With r2SCAN0, we obtain for the strontium calcium hafnium oxide SrCaHf2O6 (Imm2, No. 44) a net moment of 0.0 μB per atom.
Calculations on the cesium iron chloride CsFe2Cl7 (P21, No. 4) with PBE yield an energy of formation of -1.1 eV per atom.